Simulation summary

r²SCAN gives Ga substituting for Cd in CsMg2Cd2As3 (Pmmm) (1 in 8) a unit cell dimension a of 4.424 Å, a cell length b of 4.580 Å, a length of lattice vector c of 10.82 Å, a mean distance between the dopant and its 4 nearest neighbours of 2.577 Å and a volumetric strain based on volume per atom of -0.369 %.
r²SCAN gives Ru7Mo3W3 (R3m) a unit cell dimension a of 5.041 Å and a length of lattice vector c of 26.31 Å.
r²SCAN predicts that SrCa3Ag4 (Pmm2) has a unit cell dimension a of 4.190 Å, a cell length b of 4.652 Å and a length of lattice vector c of 11.50 Å.
r²SCAN predicts that Al3Ga3PAs5 (P1) has a unit cell dimension a of 3.988 Å, a cell length b of 6.906 Å and a length of lattice vector c of 10.54 Å.
r²SCAN gives a Sb dopant on a Se site (Sb_Se) (site 4 of 4) in Pb4Mg3S3Se4 (Cm) (1 in 12) a unit cell dimension a of 7.026 Å, a cell length b of 4.056 Å, a length of lattice vector c of 24.16 Å, a mean distance between the dopant and its 6 nearest neighbours of 2.992 Å and a volumetric strain based on volume per atom of 0.768 %.
r²SCAN predicts that GaTi3Zr3Sb2 (P-62m) has a unit cell dimension a of 7.254 Å and a length of lattice vector c of 3.931 Å.
r²SCAN gives TiZr2HfN4 (P-6m2) a unit cell dimension a of 3.118 Å, a length of lattice vector c of 10.76 Å, a crystal density of 8.518 g/cc, an average nearest-neighbor distance of 2.233 Å and a minimum nearest-neighbour distance of 2.196 Å.
HSE06 predicts that Sr substituting for Ca in scheelite-type CaMoO4 (I41/a) (25% Sr) has a unit cell dimension a of 5.289 Å, a length of lattice vector c of 11.61 Å, a mean distance between the dopant and its 8 nearest neighbours of 2.556 Å and a volumetric strain based on volume per atom of 3.149 %.
r²SCAN gives a Pb dopant on a Bi site (Pb_Bi) in Bi2SSe2 (C2/m) (1 in 14) a unit cell dimension a of 7.166 Å, a cell length b of 12.48 Å, a length of lattice vector c of 4.088 Å, a mean distance between the dopant and its 6 nearest neighbours of 2.956 Å and a volumetric strain based on volume per atom of -0.562 %.
PBEsol gives a W dopant on a U site (W_U) in high-pressure UO3 (1 in 8) a unit cell dimension a of 5.167 Å, a cell length b of 5.482 Å, a length of lattice vector c of 7.368 Å and a volumetric strain based on volume per atom of -1.364 %.
PBEsol gives a (111) thin film of RhIr3 (about 9 Å thick) a unit cell dimension a of 5.398 Å, an average nearest-neighbor distance of 2.665 Å and a geometric thickness (center to center of the outermost atoms) of 6.508 Å.
PBEsol predicts that a Ti dopant on a Cr site (Ti_Cr) (next to 2 Br and 4 Te) in a sheet of Cr2Te2BrI (1 in 12) has a unit cell dimension a of 3.770 Å, a cell length b of 5.379 Å, a geometric thickness (center to center of the outermost atoms) of 6.078 Å, a mean distance between the dopant and its 6 nearest neighbours of 2.692 Å and a per-atom area change ΔA/A_0 of 0.360 %.